DFT results

Compound, Space group, Theory, DOS(EF) [per eV per atom]
B2Cu3Pt8, C2/m, DFT (r2SCAN), 0.41
LaY5Te6, C2/m, r²SCAN+rVV10, 0.56